First-principles data

With r²SCAN, we obtain for Y5Ru2Au in I4/mcm a nearest neighbours (Y–Ru) of 2.81 Å and a nearest neighbours (Y–Au) of 3.22 Å.
With r2SCAN+rVV10, we obtain for K2Hg3Ge2Se8 in No. 41 a nearest neighbours (Ge–Se) of 2.31 Å, a nearest neighbours (Hg–Se) of 2.49 Å and a nearest neighbours (K–Se) of 3.29 Å.
With r²SCAN, we obtain for Ni3Sn2 in No. 62 a nearest neighbours (Ni–Sn) of 2.48 Å and a nearest neighbours (Ni–Ni) of 2.54 Å.
With r²SCAN, we obtain for HfTiB4 in No. 71 a nearest neighbours (B–B) of 1.78 Å, a nearest neighbours (Hf–B) of 2.44 Å and a nearest neighbours (Ti–B) of 2.44 Å.
Calculations on FrPd2F5 in No. 74 with r²SCAN yield a nearest neighbours (Pd–F) of 1.97 Å and a nearest neighbours (Fr–F) of 3.08 Å.
With r2SCAN+U, we obtain for NaCr2ThO8 in No. 119 a nearest neighbours (Cr–O) of 1.64 Å, a nearest neighbours (Th–O) of 2.32 Å and a nearest neighbours (Na–O) of 2.39 Å.
With r²SCAN, we obtain for Ba4PuO5 in No. 79 a nearest neighbours (Pu–O) of 2.21 Å and a nearest neighbours (Ba–O) of 2.69 Å.
Calculations on LaZrCo in No. 129 with r²SCAN yield a nearest neighbours (La–Co) of 2.56 Å and a nearest neighbours (Zr–Co) of 2.61 Å.
With r2SCAN+U, we obtain for Rb2PuO2Br4 in No. 12 a nearest neighbours (Pu–O) of 1.73 Å, a nearest neighbours (Pu–Br) of 2.84 Å and a nearest neighbours (Rb–Br) of 3.54 Å.
Calculations on NpCuAs2 in No. 129 with r²SCAN yield a nearest neighbours (Cu–As) of 2.49 Å, a nearest neighbours (As–As) of 2.78 Å and a nearest neighbours (Np–As) of 3.00 Å.
Calculations on ScZr4As5 in No. 71 with r²SCAN yield a nearest neighbours (Zr–As) of 2.71 Å and a nearest neighbours (Sc–As) of 2.72 Å.
With r2SCAN+U, we obtain for LiHgPu2O8 in No. 65 a nearest neighbours (Pu–O) of 1.80 Å, a nearest neighbours (Li–O) of 2.00 Å and a nearest neighbours (Hg–O) of 2.02 Å.
Calculations on CaPd3 in No. 139 with r²SCAN yield a nearest neighbours (Ca–Pd) of 2.87 Å and a nearest neighbours (Pd–Pd) of 2.88 Å.
Calculations on Rb2I2Br5 in P1 with r2SCAN+rVV10 yield a nearest neighbours (I–Br) of 2.67 Å and a nearest neighbours (Rb–Br) of 3.37 Å.
Calculations on MnCo2PtN in No. 123 with r²SCAN yield a nearest neighbours (Co–N) of 1.89 Å, a nearest neighbours (Mn–N) of 1.99 Å and a nearest neighbours (Mn–Pt) of 2.67 Å.
With r²SCAN, we obtain for DyGa in Cmcm a nearest neighbours (Ga–Ga) of 2.59 Å and a nearest neighbours (Dy–Ga) of 3.04 Å.
Calculations on Zr5ZnBi3 in No. 193 with r²SCAN yield a nearest neighbours (Zr–Zn) of 2.76 Å, a nearest neighbours (Zr–Zr) of 2.96 Å and a nearest neighbours (Zr–Bi) of 3.01 Å.
Calculations on C10H12Cl4MnN2 in No. 2 with r2SCAN+rVV10 yield a nearest neighbours (N–H) of 1.03 Å, a nearest neighbours (H–C) of 1.08 Å and a nearest neighbours (Mn–Cl) of 2.34 Å.
With r2SCAN+rVV10, we obtain for C14H8O3 in No. 18 a nearest neighbours (C–H) of 1.08 Å, a nearest neighbours (C–O) of 1.20 Å and a nearest neighbours (C–C) of 1.38 Å.
Calculations on BaSrAl4O8 in No. 162 with r²SCAN yield a nearest neighbours (Al–O) of 1.75 Å, a nearest neighbours (Sr–O) of 2.55 Å and a nearest neighbours (Ba–O) of 2.97 Å.
With r2SCAN+U, we obtain for Na2CuMnF8 in No. 12 a nearest neighbours (Mn–F) of 1.80 Å, a nearest neighbours (Cu–F) of 1.81 Å and a nearest neighbours (Na–F) of 2.21 Å.
With r²SCAN, we obtain for KCuAsO4 in No. 82 a nearest neighbours (As–O) of 1.70 Å, a nearest neighbours (Cu–O) of 1.94 Å and a nearest neighbours (K–O) of 2.65 Å.
With r2SCAN+rVV10, we obtain for SrHgCl6 in No. 2 a nearest neighbours (Cl–Cl) of 2.16 Å, a nearest neighbours (Hg–Cl) of 2.36 Å and a nearest neighbours (Sr–Cl) of 2.82 Å.
Calculations on TlPb2YCl8 in No. 10 with r2SCAN+rVV10 yield a nearest neighbours (Y–Cl) of 2.63 Å, a nearest neighbours (Pb–Cl) of 2.80 Å and a nearest neighbours (Tl–Cl) of 3.07 Å.
Calculations on Ba2ScPd4Sn3 in No. 115 with r²SCAN yield a nearest neighbours (Pd–Sn) of 2.69 Å, a nearest neighbours (Sc–Pd) of 2.77 Å and a nearest neighbours (Ba–Sn) of 3.56 Å.
With r²SCAN, we obtain for LaRuGa in No. 12 a nearest neighbours (La–Ru) of 2.52 Å and a nearest neighbours (Ru–Ga) of 2.55 Å.
With r²SCAN, we obtain for Sc4NiRu2Sn in No. 166 a nearest neighbours (Sc–Ni) of 2.66 Å, a nearest neighbours (Sc–Ru) of 2.73 Å and a nearest neighbours (Sc–Sn) of 2.90 Å.
Calculations on BaPdNpS3 in P21/m with r²SCAN yield a nearest neighbours (Pd–S) of 2.40 Å, a nearest neighbours (Np–S) of 2.67 Å and a nearest neighbours (Ba–S) of 3.21 Å.
Calculations on Ce2UO6 in No. 164 with r2SCAN+U yield a nearest neighbours (U–O) of 2.13 Å and a nearest neighbours (Ce–O) of 2.36 Å.
With r²SCAN, we obtain for Sr3Ir4Al4 in I-43m a nearest neighbours (Ir–Al) of 2.44 Å and a nearest neighbours (Sr–Al) of 3.18 Å.
Calculations on RbNp2Br7 in No. 65 with r2SCAN+rVV10 yield a nearest neighbours (Np–Br) of 2.88 Å and a nearest neighbours (Rb–Br) of 3.54 Å.
With r2SCAN+U, we obtain for CuF2 in Pbcn a nearest neighbours (Cu–F) of 1.91 Å.